B4 Gd1 Ta1 in #191, ion: Cu, by: interstitial, directions: 1; r2SCAN (on a learned potential's structures, which DFT didn't relax again where its forces were small, with any size correction from that potential's own relaxations); migration energy Em of Cu_i along the easiest route: 1.36 eV